Simulation summary

## Cl$_6$InNiRb(11-20) surface in P312, #149, 12.7 Å film
r²SCAN+rVV10 results
remark: doubtful: it includes the strain energy of another functional's geometry
surface energy σ: 0.31 J/m2

## Au$_3$TiZn$_2$(110) surface in P4/mmm, #123, 4.3 Å film
r2SCAN results
electronic DOS in a window of about ±0.2 eV centered on the Fermi energy: 0.505 states/eV per atom
spin polarization around the Fermi energy: 8.17 %
maximum local spin moment: 1.232 μ_B

## Co$_6$IrRh$_3$Ru$_4$ in Pm, #6
PET-OMat-S (machine-learned potential) results
formation enthalpy: 0.10 eV/atom

## Pb4Sn3Se2Te5 in Cm, Sb substituting for Pb (site 4 of 4), 1 in 12
optB86b-vdW results
remark: doubtful: it includes the strain energy of another functional's geometry
substitution energy: 1.23 eV

## Ni$_2$Sn$_3$, (0001)-oriented film, about 11 Å thick, with Au for the outermost Ni
HSE12 results
calculated electronic band gap: 0.00 eV

## B$_2$CS(110) surface in I-42d, #122, 5.8 Å film
HSEsol results
IP: 5.77 eV

## PtCu3 in P63/mmc, (0001) surface, 10.6 Å film
BLYP results
remark: doubtful: it includes the strain energy of another functional's geometry
surface energy σ: 1.04 J/m2

## HfMoN$_6$Ti$_4$(110) surface in C2/m, #12, 8.6 Å film
HSE06 results
electron work function: 2.91 eV

## MoNbTi(11-20) surface in P3m1, #156, 11.2 Å film
PET-OMAD-S (machine-learned potential) results
surface energy σ: 2.30 J/m2

## MgAgCl3 in P21/m, (010) surface, 13.0 Å film
PBEsol results
electron affinity: 3.68 eV

## Al$_3$Mg$_2$Rh in R-3m, #166, gold atom occupying a rhodium lattice site ($\mathrm{Au_{Rh}}$), 1 in 4
MACE-MPA-0 (machine-learned potential) results
substitution energy: 1.43 eV

## Al$_2$BP$_3$ in Imm2, #44
HSE06 results
average volume per atom: 17.2 Å³/atom

## MnRh$_2$Zr in P4/mmm, #123, neutral vacancy on the manganese sublattice ($\mathrm{V_{Mn}}$), 32-atom cell, from the pure elements
r2SCAN results
remark: not the ground state
E$_f$: 2.23 eV

## GaPd$_2$Sc(10-10) surface in P6$_3$/mmc, #194, 3.7 Å film
r2SCAN results
calculated electronic band gap: 0.00 eV

## Al8As3PSb4 in R-3m
r2SCAN results
average volume per atom: 20.5 Å³/atom

## ordered CsCl$_{0.75}$Br$_{0.25}$ in Pm-3m, #221, neutral vacancy on the cesium sublattice ($\mathrm{V_{Cs}}$) (next to 2 Br and 4 Cl), 32-atom cell
PBEsol results
remark: doubtful
net spin magnetic moment per cell: 0.998 μ_B

## CrN$_6$VW$_4$ in P3m1, #156, nickel atom occupying a chromium lattice site ($\mathrm{Ni_{Cr}}$), 1 in 4
HSE06 results
net spin magnetic moment per cell: 10.94 μ_B
maximum local spin moment: 2.742 μ_B

## RhCu in I41/amd, (001) surface, 11.1 Å film
HSE12 results
electron work function: 4.86 eV

## Ba2Sc2CuAgSe6 in Pm
r2SCAN results
calculated electronic band gap: 0.77 eV

## alpha-tin monoxide, thallium atom occupying a tin lattice site ($\mathrm{Tl_{Sn}}$), 1 in 16
rVV10 results
substitution energy: 0.87 eV

## CMoTi(11-20) surface in R3m, #160, 9.1 Å film
LDA results
electron work function: 3.65 eV

## PS$_3$Zn in R-3, #148, two-dimensional structure, 1 layer
HSE06+D3 results
electron affinity: 3.31 eV

## MnFeSn4 in I422, (100) surface, 12.9 Å film
LDA results
electron work function: 4.53 eV

## NiSiZr in Imm2, #44, neutral interstitial zirconium ($\mathrm{Zr_{i}}$), 24-atom cell
TASK results
electronic DOS in a window of about ±0.4 eV centered on the Fermi energy: 0.464 states/eV per atom

## Ba2PtPd3Ga4 in C222
PBEsol results
a: 6.296 Å
lattice parameter b: 6.302 Å
c: 10.36 Å

## Fe9Ge in C2/m
r2SCAN results
average volume per atom: 11.8 Å³/atom

## ordered Hg$_{0.5}$Zn$_{0.5}$Te in I-42d, #122
HSE12s results
calculated minimum direct band gap: 1.075 eV

## AgLa$_5$Sn$_2$ in I4/mmm, #139, zinc atom occupying a silver lattice site ($\mathrm{Zn_{Ag}}$), 1 in 4
r²SCAN+rVV10+SOC results
electronic DOS in a window of about ±0.4 eV centered on the Fermi energy: 1.000 states/eV per atom

## TiZn$_6$Zr$_5$ in Cmmm, #65, neutral vacancy on the zinc sublattice ($\mathrm{V_{Zn}}$) (next to 1 Ti, 6 Zn and 7 Zr), 36-atom cell
HSE06 results
electronic DOS in a window of about ±0.4 eV centered on the Fermi energy: 0.458 states/eV per atom

## In3Al5PAs7 in Cm, neutral Al-on-As antisite (site 7 of 7), 48-atom cell
PBEsol results
remark: doubtful: the moment doesn't fit the electron count, so bands are partly filled on this k-mesh
net spin magnetic moment per cell: 1.555 μ_B
maximum local spin moment: 0.258 μ_B

## NiP$_3$W$_2$(100) surface in C2/m, #12, 18.2 Å film
HSE06 results
calculated electronic band gap: 0.00 eV

## Pt5Pd4 in Immm, (001) surface, 11.7 Å film
EAM (force field) results
surface energy σ: 2.14 J/m2